| Formula | Space group | Case | Theory | Remark | ΔP_min, lowest principal value of the transition-state elastic dipole tensor less the orientational average of the ground-state one (P > 0 for expansion) [eV] | Intermediate principal value of the saddle-point elastic dipole tensor relative to the orientation-averaged ground state (positive = expansive) [eV] | Largest eigenvalue of ΔPij = Pij(saddle) − ⟨Pij(ground state)⟩ averaged over orientations (positive for lattice expansion) [eV] |
|---|---|---|---|---|---|---|---|
| θ-TaN | P-6m2 | Mo migration by the vacancy mechanism, path: the lowest for long-range travel within one plane, on Ta's site, paired with a vacancy of Ta | r²SCAN | a rival form or path lies close; not checked against measurements | 4.5 | 11.2 | 17.7 |